DFT results

ferroelectric Pca2_1 ZrO$_{2}$(001) film sandwiched between Pt(111) electrodes under short-circuit conditions, 8-cation-layer monodomain film, abrupt interfaces, face-centered cubic platinum strained to match, cubic fluorite as the polarization reference / r2SCAN+rVV10 (remark: not checked against measurements; the electrode is strained by up to 5.3%; an electrode reconstructed) / out-of-plane polarization at the film center normalized to the bulk value 108 %
molybdenite (MoS$_{2}$) in P6$_{3}$/mmc, no. 194, C$_{\mathrm{S}}$-H$_{\mathrm{i}}$ pair, 2H polytype, at the measured lattice, charge -1, atom: Mo with 1 C at 2.11 Å and 5 S at 2.40 to 2.41 Å, 2.1 Å from the defect / HSE06 ΔSCF on r2SCAN geometries (remark: such values missed their lab check, which had only other elements) / binding-energy shift of the Mo 3d photoemission peak from its position in the defect-free material -0.67 eV
thermal ALD of Rh on Rh(211) using Rh(acac)(CO)$_{2}$ and O$_{2}$, doses: 10 Pa for 2 s then 100 Pa for 10 s, with 5 s purges, acac: acetylacetonate / a mean-field microkinetic model on RPBE//rev-vdW-DF2 (worse than guessing on published processes) (remark: this model missed its lab check; every site acts as a step edge in the model; the precursor already loosens a ligand as it lands; the model has no sink for the precursor's carbon, so any that stays limits growth; no sign that the precursor is stable; saturation is unsure, as dense layers rebuild the surface; near this end, the outcome rests on a by-product's vapour pressure, which is very unsure) / upper edge of the ALD window within the scanned range of 50 to 400 °C 400 °C
amorphous Si$_{3}$N$_{4}$ with surface densities of 4.3 NH$_{2}$ and 4.3 NH per nm², MoO2Cl2 adsorbed on a full inhibitor layer of hexafluoroacetylacetone (enol) (bound by Hhfac + NH2* → C5HO2F6* + NH3; 1.7 per nm²), lateral cell area: 1.16 nm² / HSE06-D3(BJ)//r2SCAN+rVV10 (remark: not checked against measurements; one patch of a glass that a learned potential made; the slab has a lower form) / non-dissociative adsorption energy (negative if bound) -0.45 eV
aqueous oxidation of the Si-H bond of Si(SiH3)2F-H (a cluster model of silicon) by H2O2 with HF, 3 additional explicit water molecules, 1 M preassociated etchant, single-step oxidation / DLPNO-CCSD(T)/CBS//B3LYP-D4 plus ωB97M-V/SMD solvation (remark: this method missed its lab check; the change with temperature is unreliable) / log10 of the reaction rate per bond in 1/s from the Eyring equation at 80 °C with the preassociated etchant complex at 1 M -4.4
bare (0001)-oriented ruthenium surface, surface Ru atom (bonded to H and 9 Ru; level with the adsorbate-free surface's top heavy atom; one of 4 alike) beside reacted H2Se (split into Se (on Ru) and 2 × H (on Ru)), areal coverage of 0.99 per square nanometer / r2SCAN ΔSCF on r2SCAN+rVV10 geometries (remark: its lab check passed, but had no case like this; other products may be lower) / Ru 3d5/2 BE (vs. E$_{F}$, one-point calibration to experiment) 279.69 eV / Ru 3d5/2 chemical shift referenced to the substrate's own Ru 3d5/2 line -0.30 eV / initial-state contribution to the substrate-referenced ruthenium 3d5/2 binding-energy shift -0.23 eV / Ru 3d5/2 XPS shift due to final-state effects, measured from the substrate's own peak -0.07 eV
SiO$_{2}$ in P3$_{1}$21, no. 152, α-quartz structure, uniaxial tension along [2$\bar{1}$$\bar{1}$3], all other stress components relaxed / r2SCAN (remark: this method missed its lab check; the indices depend on the axes' setting, which may be turned 180° about c from the usual one; the crystal gives way abruptly) / ideal strength in tension (first peak of the true stress vs. strain curve) 51.0 GPa
Cu3Au in Pm-3m, slip by 1/6[11-2] on (111), between atomic planes 2.16 Å apart / PBEsol on r2SCAN geometries (remark: not checked against measurements) / unstable stacking fault energy γ$_{usf}$ with relaxation only normal to the slip plane 203 mJ/m² / generalized stacking fault energy (GSFE) at the end of the slip path, relaxed only normal to the fault plane 169 mJ/m²